Task: estimate the LDA result for Pt/BaZrO3 (BO2 termination, ε = +0%).
Answer: n-type Schottky barrier height 1.25 eV and ideal work of adhesion 2.39 J m-2